RPBE//r2SCAN+rVV10 run on bare Cu(111) following iodine adsorption, 9.1 × 10¹⁴ cm⁻² I added, reaction HI(g) → I(surface) + 1/2 H2(g), 0.66 nm² cell (remark: r2SCAN+rVV10 missed its lab check; a rebuilt layer, which a real surface needn't reach) finished: cumulative average reaction energy up to this coverage, starting from zero = -0.63 eV
ωB97X-D3(BJ) run on gaseous PHF, name: fluorohydridophosphorus finished: Hirshfeld charge of the phosphorus atom = 0.16 e, Hirshfeld charge of the hydrogen atom = -0.02 e, Hirshfeld charge of the fluorine atom = -0.15 e, P Hirshfeld spin population = 0.87, H Hirshfeld spin population = 0.03, F Hirshfeld spin population = 0.09
transition-state theory on optB88-vdW//r2SCAN+rVV10 run on Ge(100)-2×1:H, with a single H on every dimer atom, reaction Ge-H* + SiMe3(NMe2) → Ge-NMe2* + SiHMe3 (SiMe3(NMe2) = (dimethylamino)trimethylsilane), 1.28 nm² cell, gas at 10 Pa (remark: r2SCAN+rVV10 missed its lab check on sticking probabilities; with estimated vibrations) finished: log10 of the rate constant from the adsorbed state in s⁻¹ at 250 °C = -4.5
detailed balance with unit sticking on rev-vdW-DF2 run on AlH(N(CH3)2)2 adsorbed on Al-terminated RuAl(100) (remark: this method missed its lab check on binding energies) finished: log10 k_des (s⁻¹) at 200 °C = -14.5, log10 k_des (s⁻¹) at 300 °C = -8.5, log10 k_des (s⁻¹) at 400 °C = -4.3
r2SCAN on r2SCAN+rVV10 geometries run on Ru(0001) surface with a 1/4 ML p(2×2) oxygen adlayer in hcp hollow sites, intact adsorbed MeOH, coverage 0.99 per nm² finished: work function with the adsorbate present = 4.42 eV
rev-vdW-DF2 with HSE06 band edges run on monoclinic HfO2 (P21/c), Ta on Hf's site, with the pure elements as reservoirs (remark: not checked against measurements) finished: defect formation enthalpy with the Fermi energy at midgap = 1.64 eV, stable charge state q at midgap E_F = 1 e
harmonic transition-state theory on RPBE//rev-vdW-DF2 run on dissociation of Si2H6* into SiH3SiH2* and H* on the Si-terminated CoSi2(111) surface precovered with 16.1 Si atoms/nm², 1.12 nm² cell (remark: the reactant is unbound in this method, so this means little) finished: log10 of the forward rate constant in s⁻¹ at 200 °C = 6.1, log10 of the forward rate constant in s⁻¹ at 300 °C = 7.1, log10 of the forward rate constant in s⁻¹ at 400 °C = 7.9
HSE06-D3(BJ)//r2SCAN+rVV10 with a ωB97M-V cluster correction run on β-Si3N4(0001) (NH2: 6.0/nm², NH: 6.0/nm²), reaction N-H* + SiHCl3 → N-SiCl3* + H2 (first ligand exchange), 1.50 nm² cell (remark: not checked against measurements) finished: pre-reaction adsorption energy (negative = energetically favorable) = -0.72 eV, energy of the separated products relative to the separated reactants = -1.16 eV, net energy change for adsorption plus surface reaction, starting from separated reactants and excluding product desorption = -1.24 eV, desorption energy of the gaseous byproduct = 0.08 eV
HISS run on •N≡Ga3 center near the interface of Al2O3 on Al0.25Ga0.75N(0001), 1.0 Å into the Al0.25Ga0.75N from interface 2, the N face, (000-1), of Al0.25Ga0.75N against Al2O3, total charge 0, reaction: N-H + H′2 → N-H′ + HH′ (remark: one path at one site in one model; more than one step, with one saddle converged; not checked against measurements) finished: forward activation energy = 2.13 eV, reverse reaction barrier = 2.13 eV
r2SCAN+rVV10//rev-vdW-DF2 run on bond-breaking step that turns adsorbed CH3NCH2 into adsorbed CH2NCH2 plus hydrogen adatom on N/Ti-terminated TiN(100) (remark: the same calculation in rev-vdW-DF2 missed its lab check) finished: reaction barrier measured from the adsorbed reactant = 0.76 eV, transition-state level on the energy profile, with the gas-phase reactant as zero = -0.40 eV
transition-state theory on rev-vdW-DF2//r2SCAN+rVV10 run on pristine W(110), reaction Hf(NEtMe)4 → C12H31HfN4* + H* (by C-H scission; Hf(NEtMe)4 = tetrakis(ethylmethylamido)hafnium) at a full inhibitor layer of butanethiol (bound by BuSH → C4H9* + S* + ½ H2; 2.7 per nm²), 1.48 nm² cell, gas at 10 Pa (remark: not checked against measurements; a product has no bond to the surface, and might desorb; the inhibitors move aside, over an unknown barrier; with estimated vibrations) finished: lg(k_rev/s⁻¹), T = 250 °C = 9.3
r2SCAN+rVV10 run on tetragonal (P42/nmc) HfO2 with Lu on 12.5% of the cation sites and compensating vacancies on 3.12% of the O sites, stress-free, one quasi-random Hf28Lu4O62 cell finished: ECN of Lu = 7.4, average bond distance of Lu to its bonded neighbors = 2.278 Å, ECN of Hf = 6.8, average bond distance of Hf to its bonded neighbors = 2.142 Å, ECN of O = 3.5, average bond distance of O to its bonded neighbors = 2.156 Å